Calculated properties

* Co (P63/mmc), in tension along [10-10], other stresses relaxed: PBEsol ρv² of the slowest elastic wave at 10% elongation 4.8 GPa
* the reactant complex of the gas-phase oxygen transfer Ru(CO)3 + N2O → RuO(CO)3 + N2, singlet: PBE0-D3(BJ)//ωB97X-D3(BJ) (remark: not checked against measurements) enthalpy at 298 K with respect to the infinitely separated reactants -87.8 kJ mol⁻¹
* epi-Si0.5Ge0.5 on (001) Si with no strain relaxation, Ge atom (bonded to 2 Si at 2.40 to 2.55 Å and 1 Ge at 2.46 Å; 2.0 Å from the defect's centre; 6.3 Å into the Si0.5Ge0.5 from the interface) at a Ge vacancy (charge 0; 4.9 Å into the Si0.5Ge0.5 from the interface) in a stack: r2SCAN ΔSCF on HSE06 geometries (remark: atoms' shifts narrowly missed their lab check; one small model of the interface) Ge 2p CLS vs. the mean BE in the defect-free Si0.5Ge0.5 interior -0.17 eV
* reaction Rh(CH2CHCHCH2)(Cp)* + O* → Rh(CH2CHCHCH)(Cp)* + OH* on Rh(111): harmonic transition-state theory on optB88-vdW//rev-vdW-DF2 (remark: the same calculation in rev-vdW-DF2 missed its lab check on barriers; an adsorbate's ring lies on the surface, and has nearly left its metal) log10(kf/s⁻¹) at 200 °C, per site at unit coverages -2.1, log10(kf/s⁻¹) at 300 °C, per site at unit coverages 0.5, log10(kf/s⁻¹) at 400 °C, per site at unit coverages 2.3
* Ru substituting for Al at the coincidence interface of Al3Sc(111) with Ti-terminated TiN(111), most stable site, one solute atom per 0.87 nm², matched at 1:4 surface cells, rotated by 0°, TiN strained by -3.4% and -3.4%: r2SCAN (remark: an idealized interface, with no sites tried inside the TiN) distance from the Ru solute to the nearest Al atom 2.74 Å, distance from the Ru solute to the nearest Sc atom 2.75 Å, volume of the Voronoi polyhedron around the Ru solute 16.0 Å^3
* H-saturated Si(100)-2×1 (two H per dimer, one on each Si), band of the Si-H stretch of SiH bonded to three Si (one mode per cell) at the reacting site before the step Si-H* + B2H6 → Si-B2H5* + H2, 1.2 nm² cell: r2SCAN+rVV10 harmonic frequency 2156 cm-1, anharmonic vibrational frequency in the Morse approximation 2075 cm-1, harmonic band position after H → D exchange 1551 cm-1
* N2O on rutile-phase SnO2(110) bearing 4.7 singly coordinated OH and 4.7 bridging OH per nm², coverage 0.78 per nm², intact: r2SCAN+rVV10 net Bader charge of the adsorbate -0.01 e, shift in the local vacuum level above the surface upon adsorption 0.00 eV
* amorphous indium gallium zinc oxide with an atomic ratio of In:Ga:Zn = 5:1:6, Zn atom (neighbours O at 1.94, 2.00 and 2.01 Å; H at 1.73 Å; nearest metal Zn at 2.99 Å; 1.73 Å from the defect) at an O vacancy holding two H (charge 0; as two H on metals; the missing O was bonded to 4 Zn; nearest metals Zn at 1.9 Å, Zn at 1.9 Å, Zn at 1.9 Å, Zn at 2.2 Å and Ga at 3.5 Å): LAK ΔSCF on r2SCAN geometries (remark: not checked against measurements; a learned potential made the glass) EB(Zn 2p) − ⟨EB(Zn 2p, defect-free film)⟩ 0.26 eV
* an O vacancy with added F near the interface of amorphous ZrO2 on amorphous Al2O3, 0.1 Å into the amorphous Al2O3 from interface 1: HSE06 (remark: one site in one model) total spin magnetisation in charge state +2 1 Bohr magnetons, shortest bond distance from the F atom, to a neighbouring Al, charge state +2 1.830 Å, intrinsic atomic orbital charge, F atom, q = +2 -0.51 e, maximum on-site spin moment from Hirshfeld partitioning, on O, charge state +2 0.73 Bohr magnetons
* wurtzite CdS (P63mc) with Cl on 6.25% of the S sites (1.2×10²¹ cm⁻³), periodic array of neutral dopants, at the undoped r2SCAN+rVV10 lattice, no spin-orbit coupling: HSE06 on r2SCAN geometries (remark: not checked against measurements) number of free electrons per dopant atom 1, calculated EC − EV of the undoped host 2.215 eV
* SiC (P63mc), substitutional Sc on the Si site at the C core of the basal 90° Shockley partial dislocation, 4H polytype, Burgers vector 1/3⟨1-100⟩, line along ⟨11-20⟩, glide plane (0001), core structure: glide set, with the single-period reconstruction, one defect per 12.3 Å of line: r2SCAN (remark: this method missed its lab check in Si) defect–dislocation binding energy at EF = EV + 0.51 eV, positive for attraction 1.64 eV, defect–dislocation binding energy at EF = EV + 2.07 eV, positive for attraction 1.17 eV
* β-Si3N4 (P63/m), V on Si's site, charge +1, no free-carrier scattering, 1e20 defects/cm³: HSE06 (partly with r2SCAN force constants) + T-matrix and Boltzmann transport (remark: the same calculation in r2SCAN missed its lab check on dopants that give free carriers; the defect's scattering is probably a little low; this method makes the pure crystal's conductivity far too high) average defect scattering rate of 2 THz phonons from the force-constant difference alone 0.26 ns⁻¹, average defect scattering rate of 3 THz phonons from the force-constant difference alone 2.5 ns⁻¹, average defect scattering rate of 4 THz phonons from the force-constant difference alone 3.9 ns⁻¹, average defect scattering rate of 6 THz phonons from the force-constant difference alone 24 ns⁻¹, average defect scattering rate of 8 THz phonons from the force-constant difference alone 47 ns⁻¹, average defect scattering rate of 12 THz phonons from the force-constant difference alone 44 ns⁻¹
* an N vacancy near the interface of amorphous Al2O3 on amorphous Si3N4, 5.2 Å into the amorphous Si3N4 from interface 2, at a site bonded to 3 Si: HSE06 (remark: one site in one model; one charge is only metastable; the defect moves or rebonds away from this site; its rebonding leaves an atom further out short of a bond; not converged with the cell's size; this method missed its lab check) (+3/+2) charge transition level above the VBM of amorphous Si3N4 5.07 eV, trap depth below the conduction band of amorphous Si3N4, +3/+2 transition -0.62 eV, (+3/+2) charge transition level above the VBM of amorphous Al2O3 7.19 eV, trap depth below the conduction band of amorphous Al2O3, +3/+2 transition -1.75 eV
* ZnO (P63mc) with Ca on 1.39% of the Zn sites (5.9×10²⁰ cm⁻³), periodic array of neutral dopants, at the undoped r2SCAN lattice, no spin-orbit coupling: TASK on r2SCAN geometries (remark: not checked against measurements) impurity scattering potential for electrons (rms matrix element times cell volume) at q = 0.40 Å⁻¹ and 0.54 eV from the conduction band edge 59 eV Å³
* uncovered (110) face of tungsten, gain peak (mostly the C-C stretch of C bonded to three C and Ru) in the infrared difference spectrum (after less before, reacting groups only, field normal to the surface, 20 cm-1 line width) of the step Ru(dmbd)(CO)3 → Ru(dmbd)(CO)2* + CO* (dmbd = 2,3-dimethylbutadiene), 1.1 nm² cell: r2SCAN+rVV10 (remark: not checked against measurements; the product may have lower forms) increase in IIR per cell, reported as one line of the same peak amplitude 5.7 km/mol
* solid LaCl3 (P63/m), etch reaction LaCl3(s) + 2 HBr(g) → LaClBr2(g) + 2 HCl(g): RPBE//r2SCAN+rVV10 (remark: only r2SCAN+rVV10 has a lab check's verdict) net reaction energy per atom removed 1.41 eV
* cubic GaP, magnesium at the gallium position neighboring magnesium at the gallium position, charge -1, spin 1/2, about C2v symmetry, nucleus: Ga with 4 P at 2.35 to 2.37 Å, 5.97 Å from the atom with the most spin, mean of 2 alike: r2SCAN on HSE06 geometries (remark: probably depends on the cell's size) N↑ − N↓ in the atom's Voronoi cell 0.009 electrons
* the reaction H2* + O* → OH* + H* on Si-terminated Mo3Si(110) precovered with 14.8 Si per nm², 1.35 nm² cell: optB88-vdW//rev-vdW-DF2 (remark: not checked against measurements; the surface itself rearranges; the layer has a lower arrangement that the search missed) reaction energy for separately adsorbed reactants and products 0.37 eV
* the gas-phase dissociative electron attachment e⁻ + Hf(GeH3)Cl3 → HfCl3⁻ + GeH3: CCSD(T)//ωB97X-D3(BJ) (remark: not checked against measurements) reaction threshold energy from thermochemistry at 0 K 1.21 eV
* baddeleyite-type HfO2, niobium at the hafnium position neighboring sulfur at the oxygen position, charge 0, spin 1/2, on the O site with 3 Hf at a mean 2.08 Å, about C1 symmetry, nucleus: Hf with 6 O at 2.04 to 2.34 Å and 1 S at 2.38 Å, 4.41 Å from the atom with the most spin: r2SCAN on HSE06 geometries N↑ − N↓ in the atom's Voronoi cell 0.011 electrons
* wurtzite GaN (P63mc), Mn on Ga's site next to S on N's site, net spin 4 μB at charge +1 and 5 μB at charge 0, in a metastable form at charge +1: HSE06 (remark: the carrier changes its orbital on the way; such barriers missed their lab check, and real ones can be far lower) classical electron capture barrier at charge +1 from the configuration coordinate diagram 0.59 eV, activation barrier for capture of an electron at charge +1, Marcus model 0.64 eV, Eb (Marcus), hole capture, q = 0 0.08 eV
* the reaction Ir(MeCp)(cod)* → Ir(MeCp)* + cod* on Ir(211) precovered with 5.5 H per nm², 1.82 nm² cell, cod: 1,5-cyclooctadiene: rev-vdW-DF2 (remark: this method missed its lab check on clean surfaces' barriers; an adsorbate's ring lies on the surface, and has nearly left its metal; the barrier may be far too high, as the path may not begin at the reactant's lowest pose; a lower path may have been missed) activation barrier relative to the adsorbed reactant 0.85 eV
* intermetallic RuAl (Pm-3m), Sb dissolved, rich limits set by the pure elements or spontaneous vacancies, ignoring other compounds: optB86b-vdW on r2SCAN geometries (remark: the same calculation in r2SCAN missed its lab check; may not be converged with the cell's size; this route is in doubt) activation energy for Ru-vacancy-mediated diffusion at equilibrium under Ru-rich conditions, referenced to the most stable site 5.70 eV, Al-rich equilibrium activation enthalpy of diffusion via V_Ru, with its most stable site as the zero of energy 2.65 eV
* amorphous In-Ga-Zn oxide (In:Ga:Zn = 1:4:1), O atom (bonded to 2 Ga and 1 Zn at 1.82 to 2.02 Å), defect-free, quenched sample 6: HSE06 on r2SCAN geometries (remark: such values missed their lab check; a learned potential made the glass) ¹⁷O quadrupolar coupling constant C_Q 5.09 MHz